We ran DFT (r2SCAN) on a free-standing 1.07 nm thick (111) film of NiAl (Pm-3m) (13 atomic layers, both faces Al-terminated, with 7.1 N atoms/nm² adsorbed in an ordered layer on the top face, 300 K, current along [10-1]) (remark: not checked against measurements) and found that its Sharvin conductance per width GSh/W at a Fermi-level offset of -0.2 eV is 7.74 G₀/nm, its Sharvin conductance per width GSh/W at a Fermi-level offset of -0.1 eV is 7.49 G₀/nm, its Sharvin conductance per width GSh/W at a Fermi-level offset of +0.1 eV is 7.19 G₀/nm and its Sharvin conductance per width GSh/W at a Fermi-level offset of +0.2 eV is 6.91 G₀/nm.

When a free-standing 0.66 nm thick (100) film of CoSi (P213) (12 atomic layers, both faces Co/Si-terminated and cut 0.87 Å above the next Co/Si layer, with 5.2 H atoms/nm² adsorbed in an ordered layer on the top face, 300 K, current along the less conductive in-plane <100> axis) is calculated with PBEsol on rescaled r²SCAN geometries (remark: not checked against measurements), the Sharvin conductance per width GSh/W at a Fermi-level offset of -0.2 eV is 1.87 G₀/nm, the Sharvin conductance per width GSh/W at a Fermi-level offset of -0.1 eV is 2.97 G₀/nm, the Sharvin conductance per width GSh/W at a Fermi-level offset of +0.1 eV is 3.27 G₀/nm and the Sharvin conductance per width GSh/W at a Fermi-level offset of +0.2 eV is 2.09 G₀/nm.

When a freestanding 1.24-nm-thick (111)-oriented thin film of copper (Fm-3m) (thickness: 6 atomic layers, top-side adsorbate: ordered O at 9 atoms/nm², temperature: 300 K, transport direction: [10-1]) is calculated with RPBE on rescaled r²SCAN geometries (remark: not checked against measurements; functionals differ widely on its moments), the Sharvin conductance per width GSh/W at a Fermi-level offset of -0.2 eV is 12.0 G₀/nm, the Sharvin conductance per width GSh/W at a Fermi-level offset of -0.1 eV is 12.4 G₀/nm, the Sharvin conductance per width GSh/W at a Fermi-level offset of +0.1 eV is 12.4 G₀/nm and the Sharvin conductance per width GSh/W at a Fermi-level offset of +0.2 eV is 13.5 G₀/nm.

We ran DFT (r2SCAN) on a freestanding 1.17-nm-thick (11-20)-oriented thin film of tantalum mononitride (P-6m2) (8 atomic layers thick, [0001] transport direction, T = 300 K) (remark: not checked against measurements; magnetic here, unlike the bulk, perhaps spuriously; functionals differ widely on its moments; another spin state competes) and found that its Sharvin conductance per width GSh/W at a Fermi-level offset of -0.2 eV is 5.12 G₀/nm, its Sharvin conductance per width GSh/W at a Fermi-level offset of -0.1 eV is 5.65 G₀/nm, its Sharvin conductance per width GSh/W at a Fermi-level offset of +0.1 eV is 5.80 G₀/nm and its Sharvin conductance per width GSh/W at a Fermi-level offset of +0.2 eV is 4.86 G₀/nm.

We ran DFT (r2SCAN) on a freestanding 1.07-nm-thick (001)-oriented thin film of titanium disilicide (Fddd) (a < b < c, 5 atomic layers thick, T = 300 K, transport along [1-10]) (remark: not checked against measurements; magnetic here, unlike the bulk, perhaps spuriously; functionals differ widely on its moments) and found that its G_ball/W is 4.79 G₀/nm, its Sharvin conductance per unit cross section GSh/A is 0.349 ×10¹⁵ S/m², its per-area ballistic conductance ratio (G/A)/(G/A)_bulk is 0.560, its σ/σ_bulk in the constant relaxation time approximation with τ = τ_bulk is 0.329 and its majority-spin fraction of the ballistic conductance is 61 %.

When a free-standing 0.91 nm thick (110) film of WSi2 (I4/mmm) (4 atomic layers, 300 K, current along [1-10]) is calculated with RPBE on rescaled r²SCAN geometries (remark: not checked against measurements), the Sharvin conductance per width GSh/W at a Fermi-level offset of -0.2 eV is 7.67 G₀/nm, the Sharvin conductance per width GSh/W at a Fermi-level offset of -0.1 eV is 7.31 G₀/nm, the Sharvin conductance per width GSh/W at a Fermi-level offset of +0.1 eV is 6.13 G₀/nm and the Sharvin conductance per width GSh/W at a Fermi-level offset of +0.2 eV is 5.70 G₀/nm.

We ran PBEsol on rescaled r²SCAN geometries on a freestanding 0.45-nm-thick (100)-oriented thin film of ruthenium monoaluminide (Pm-3m) (3 atomic planes, both outermost planes Al, [010] transport at 300 K) (remark: not checked against measurements) and found that its G_ball/W is 3.89 G₀/nm, its Sharvin conductance per unit cross section GSh/A is 0.674 ×10¹⁵ S/m², its per-area ballistic conductance ratio (G/A)/(G/A)_bulk is 0.527, its σ/σ_bulk in the constant relaxation time approximation with τ = τ_bulk is 0.348 and its majority-spin fraction of the ballistic conductance is 65 %.

When a freestanding 3.11-nm-thick (111)-oriented thin film of iridium (Fm-3m) (thickness: 14 atomic layers, top-side adsorbate: ordered O at 7.8 atoms/nm², temperature: 300 K, transport direction: [10-1]) is calculated with DFT (r2SCAN) (remark: not checked against measurements), the Sharvin conductance per width GSh/W at a Fermi-level offset of -0.2 eV is 57.1 G₀/nm, the Sharvin conductance per width GSh/W at a Fermi-level offset of -0.1 eV is 57.0 G₀/nm, the Sharvin conductance per width GSh/W at a Fermi-level offset of +0.1 eV is 56.7 G₀/nm and the Sharvin conductance per width GSh/W at a Fermi-level offset of +0.2 eV is 55.7 G₀/nm.

We ran RPBE on rescaled r²SCAN geometries on a free-standing 0.7 nm thick (10-10) film of Ru (P63/mmc) (6 atomic layers, both faces Ru-terminated and cut 0.78 Å above the next layer, 300 K, current along [1-210]) (remark: not checked against measurements; functionals differ widely on its moments) and found that its G_ball/W is 16.0 G₀/nm, its Sharvin conductance per unit cross section GSh/A is 1.74 ×10¹⁵ S/m², its per-area ballistic conductance ratio (G/A)/(G/A)_bulk is 1.21, its σ/σ_bulk in the constant relaxation time approximation with τ = τ_bulk is 0.792 and its majority-spin fraction of the ballistic conductance is 49 %.

We ran DFT (r2SCAN) on a freestanding 1.16-nm-thick (110)-oriented thin film of elemental silver (Fm-3m) (8 atomic layers thick, [1-10] transport direction, T = 300 K) (remark: not checked against measurements) and found that its Sharvin conductance per width GSh/W at a Fermi-level offset of -0.2 eV is 13.7 G₀/nm, its Sharvin conductance per width GSh/W at a Fermi-level offset of -0.1 eV is 14.0 G₀/nm, its Sharvin conductance per width GSh/W at a Fermi-level offset of +0.1 eV is 14.3 G₀/nm and its Sharvin conductance per width GSh/W at a Fermi-level offset of +0.2 eV is 14.4 G₀/nm.

We ran RPBE on rescaled r²SCAN geometries on a freestanding 0.42-nm-thick (100)-oriented thin film of titanium mononitride (Fm-3m) (2 atomic layers thick, [001] transport direction, T = 300 K) (remark: not checked against measurements) and found that its Sharvin conductance per width GSh/W at a Fermi-level offset of -0.2 eV is 6.37 G₀/nm, its Sharvin conductance per width GSh/W at a Fermi-level offset of -0.1 eV is 6.06 G₀/nm, its Sharvin conductance per width GSh/W at a Fermi-level offset of +0.1 eV is 8.29 G₀/nm and its Sharvin conductance per width GSh/W at a Fermi-level offset of +0.2 eV is 9.22 G₀/nm.

When a freestanding 1.73-nm-thick (100)-oriented thin film of molybdenum (Im-3m) (11 atomic layers thick, [001] transport direction, T = 300 K) is calculated with DFT (r2SCAN) (remark: not checked against measurements), the G_ball/W is 19.5 G₀/nm, the Sharvin conductance per unit cross section GSh/A is 0.872 ×10¹⁵ S/m², the per-area ballistic conductance ratio (G/A)/(G/A)_bulk is 0.708 and the σ/σ_bulk in the constant relaxation time approximation with τ = τ_bulk is 0.409.

We ran DFT (r2SCAN) on a freestanding 0.66-nm-thick (111)-oriented thin film of metallic rhodium (Fm-3m) (thickness: 3 atomic layers, top-side adsorbate: ordered O at 8 atoms/nm², temperature: 300 K, transport direction: [10-1]) (remark: not checked against measurements; magnetic here, unlike the bulk, perhaps spuriously; functionals differ widely on its moments) and found that its G_ball/W is 11.4 G₀/nm, its Sharvin conductance per unit cross section GSh/A is 1.34 ×10¹⁵ S/m², its per-area ballistic conductance ratio (G/A)/(G/A)_bulk is 0.579, its σ/σ_bulk in the constant relaxation time approximation with τ = τ_bulk is 0.356, its majority-spin fraction of the ballistic conductance is 46 % and its ballistic conductance relative to the clean film along the same crystal direction is 0.644.

When a freestanding 1.17-nm-thick (110)-oriented thin film of tantalum metal (Im-3m) (5 atomic layers thick, [001] transport direction, T = 300 K) is calculated with PBEsol on rescaled r²SCAN geometries (remark: not checked against measurements), the Sharvin conductance per width GSh/W at a Fermi-level offset of -0.2 eV is 27.4 G₀/nm, the Sharvin conductance per width GSh/W at a Fermi-level offset of -0.1 eV is 25.5 G₀/nm, the Sharvin conductance per width GSh/W at a Fermi-level offset of +0.1 eV is 23.3 G₀/nm and the Sharvin conductance per width GSh/W at a Fermi-level offset of +0.2 eV is 22.6 G₀/nm.

We ran DFT (r2SCAN) on a freestanding 0.43-nm-thick (100)-oriented thin film of trimolybdenum silicide (Pm-3n) (3 atomic planes, Mo/Si termination top and bottom, 300 K, I ∥ less conductive in-plane <100> axis) (remark: not checked against measurements; magnetic here, unlike the bulk, perhaps spuriously) and found that its Sharvin conductance per width GSh/W at a Fermi-level offset of -0.2 eV is 5.13 G₀/nm, its Sharvin conductance per width GSh/W at a Fermi-level offset of -0.1 eV is 5.00 G₀/nm, its Sharvin conductance per width GSh/W at a Fermi-level offset of +0.1 eV is 5.08 G₀/nm and its Sharvin conductance per width GSh/W at a Fermi-level offset of +0.2 eV is 5.10 G₀/nm.

We ran PBEsol on rescaled r²SCAN geometries on a freestanding 1.11-nm-thick (100)-oriented thin film of wolfram (Im-3m) (7 atomic layers thick, [001] transport direction, T = 300 K) (remark: not checked against measurements; the relaxation wasn't fully converged; functionals differ widely on its moments) and found that its Sharvin conductance per width GSh/W at a Fermi-level offset of -0.2 eV is 10.7 G₀/nm, its Sharvin conductance per width GSh/W at a Fermi-level offset of -0.1 eV is 12.0 G₀/nm, its Sharvin conductance per width GSh/W at a Fermi-level offset of +0.1 eV is 14.4 G₀/nm and its Sharvin conductance per width GSh/W at a Fermi-level offset of +0.2 eV is 14.5 G₀/nm.